DFT results

scandium nickel silicide (ScNiSi2) (space group Cmcm, no. 63), (110)-oriented surface, no spin / DFT-r2SCAN / surface energy per unit area 1.55 J m-2
tungsten nickel boride (WNiB2) (space group Pnma, no. 62), (112)-oriented surface, no spin / DFT-r2SCAN / surface energy per unit area 2.76 J m-2
lithium magnesium aluminum hydride (LiMgAlH6) (space group P321, no. 150), (03-32)-oriented surface / DFT-r2SCAN / surface energy per unit area 0.60 J m-2
B1 NaI (210) surface / r2SCAN+rVV10 / surface energy per unit area 0.27 J m-2
lanthanum copper germanide (La3CuGe2) (space group Pnma, no. 62), (102)-oriented surface / DFT-r2SCAN / surface energy per unit area 0.93 J m-2
lanthanum copper germanide (LaCuGe2) (space group Cmcm, no. 63), (110)-oriented surface / DFT-r2SCAN / surface energy per unit area 1.08 J m-2
zirconium copper germanide (ZrCuGe) (space group Pnma, no. 62), (112)-oriented surface / DFT-r2SCAN / surface energy per unit area 1.74 J m-2
Nb6GaTe (space group Pm-3), (100) surface / DFT-PBEsol / surface energy per unit area 2.15 J m-2